Computed values

Ni3Sn4 [C2/m, no. 12], Ni3Sn4-type structure, axes b < c < a, β = 105°, in tension along [001], other stresses relaxed by PBEsol (remark: not checked against measurements) => engineering tensile strain at peak stress 10 %
NbBr5 + SiHCl3 → Nb(SiCl3)Br4 + HBr (silylation, gas phase) by r2SCAN-D4//ωB97X-D3(BJ) (remark: not checked against measurements; an atom bridges the metal and another atom in the product) => ΔH_r(T = 298 K) 105.8 kJ/mol
Si(110) with a single fluorine atom chemisorbed on each first-layer silicon atom, etch step (*Si)(*SiF)SiF2 + HCl(g) → (*Si)SiClF2 + *SiHF (HCl breaking the Si-Si chain bond; once the site has reacted with 1 F2), 1.25 nm² cell by r2SCAN+rVV10 => length of the newly formed Si–Cl bond in the product 2.02 angstrom, length of the newly formed Si–H bond in the product 1.48 angstrom
Q³ α-cristobalite SiO2(101) surface (4.9 SiOH nm⁻²), band of the O-H stretch of OH bonded to Hf and Si (one mode per cell) at the reacting site before the step O-Hf(OMe)3* + H2S → O-Hf(OMe)2(SH)* + MeOH (earlier: Hf(OMe)4 monomer binds at O-H and loses OMe as MeOH), 1.6 nm² cell by rev-vdW-DF2 (remark: such values missed their lab check in r2SCAN+rVV10) => harmonic normal-mode frequency 3567 cm⁻¹
Cu(dmap)2 adsorbed on Al-terminated θ-CuAl2(001) precovered with 16.4 H per nm², 1.83 nm² cell, dmap: 1-dimethylamino-2-propoxide by rev-vdW-DF2 (remark: the surface itself rearranges; a bond is so stretched that an adsorbate may be little more than its pieces; the layer rearranges into a higher form than its reference, and a lower one may exist; an adsorbed state may be short-lived; it may split as it lands; may include a further rebuilding of the surface) => max. C-N bond length (adsorbate) 1.50 angstrom, d(Cu–N) in the adsorbate 2.08 angstrom
zinc-blende AlAs [F-43m], C on As's site next to Si on Al's site, in its lowest form at each charge by DD-r2SCAN (remark: not checked against measurements) => P_min (q = 0), lowest principal value of the elastic dipole tensor P_ij (P > 0 for expansion) -17.9 eV, middle principal value of the elastic dipole tensor P_ij at q = 0 (positive = expands the crystal) -16.4 eV, elastic dipole tensor, max. principal value (q = 0, > 0 for expansion) -16.4 eV
a Si dangling bond (backed by three N) near the interface of Si3N4 on the polar faces of Al0.25Ga0.75N, 1.0 Å into the amorphous Si3N4 from interface 2, the N face, (000-1), of Al0.25Ga0.75N against Si3N4, total charge 0, reaction: Si-H + HF → Si-F + H2 by r2SCAN + harmonic transition-state theory (remark: one path at one site in one model; only H's modes are counted; no tunnelling; not checked against measurements) => ratio of forward rate constants for H and D, k_f(H)/k_f(D), at 125 °C 2.2, ratio of forward rate constants for H and D, k_f(H)/k_f(D), at 400 °C 1.7, KIE (k_H/k_D) of the reverse reaction at 125 °C 2.1, KIE (k_H/k_D) of the reverse reaction at 400 °C 2.0
a single W adatom on Mo(100) by transition-state theory on RPBE with PBEsol's prefactor (remark: the same calculation in r2SCAN+rVV10 missed its lab check on barriers; the prefactor is assumed, and may be tenfold off) => surface exchange rate per path for the adatom at 25 °C 4.6e-14 s⁻¹, surface exchange rate per path for the adatom at 100 °C 7e-09 s⁻¹, surface exchange rate per path for the adatom at 250 °C 0.0056 s⁻¹, surface exchange rate per path for the adatom at 400 °C 11 s⁻¹
clean TiN(100), surface Ti atom (bonded to 5 N, and to Zn of the adsorbate; level with the adsorbate-free surface's top heavy atom; one of 2 alike) beside the adsorbed product of the step ZnEt2 → ZnEt* + Et*, coverage 0.86 per nm² by PBEsol ΔSCF on r2SCAN+rVV10 geometries (remark: its lab check passed, but had no case like this; the product may have lower forms) => Ti 2p3/2 chemical shift referenced to the substrate's own Ti 2p3/2 line -0.07 eV
amorphous 2:3:1 indium-gallium-zinc oxide, O atom (bonded to 1 In, 1 Ga and 2 Zn at 1.92 to 2.29 Å), defect-free, quenched sample 5 by r2SCAN with semicore states (remark: such values missed their lab check; a learned potential made the glass) => ¹⁷O QCC (C_Q) -2.24 MHz
slab model of the tetragonal Hf0.5Zr0.5O2 (001) surface (P42/nmc, free-standing, 6 cation layers), indexed on a 3.6 × 3.6 × 5.2 Å cell, Hf and Zr in alternate planes, with 1 × (O replaced by NH) on each face per 26 Å² cell by PBEsol on r2SCAN+rVV10 geometries (remark: not checked against measurements; it may have no barrier to the lower form; only metastable) => specific surface energy (mean of both faces, relative to the crystal and free NH3 and H2O at 0 K) 2.01 J m-2, E − E_ref (ref.: bulk monoclinic P21/c with isolated NH3 and H2O at 0 K) 641.6 meV per cation
adsorbate-free Pt(111), surface Pt atom (bonded to H and 9 Pt, and to As of the adsorbate; 0.1 Å above the adsorbate-free surface's top heavy atom) beside reacted AsH3 (split into As (on Pt) and 3 × H (on Pt)), coverage 0.94 per nm² by PBEsol ΔSCF on r2SCAN+rVV10 geometries (remark: its lab check passed, but had no case like this; other products may be lower) => Pt 4f7/2 binding energy (referenced to the Fermi level, calibrated to one measured line) 71.38 eV, Pt 4f7/2 chemical shift referenced to the substrate's own Pt 4f7/2 line 0.32 eV
amorphous HfF4, ligand transfer F* + Sn(acac)2 → acac* + SnF(acac), which hands acac to a top Hf atom (originally bonded to 6 F), 1.39 nm² cell by HSE06-D3(BJ)//r2SCAN+rVV10 (remark: not checked against measurements; one site of one small amorphous model) => ΔE (separated reactants → separated products) -1.22 eV
electron-attachment-induced fragmentation of vapor-phase GeCl3(OSiH3) into GeCl2(OSiH3)⁻ and neutral Cl by CCSD(T)//ωB97X-D3(BJ) (remark: not checked against measurements) => minimum energy thermochemically required for the reaction at 0 K 0.20 eV
clean ZrN(100), etch step XeF2(g) → 2 F (each on 1 Zr) + Xe (near the surface, with no covalent bond to it) (XeF2 breaking its Xe-F bond), 1.36 nm² cell by rev-vdW-DF2//r2SCAN+rVV10 (remark: not checked against measurements; its electronic state is in doubt) => reaction energy from the separated reactants to the product -8.60 eV
single Sc atom on unsupported 1H-phase MoTe2 monolayer with one substitutional O at an upper-face Te site, where it lands from below by r2SCAN+rVV10 (remark: this method missed its lab check) => height relative to the layer mid-plane (negative below) -3.58 angstrom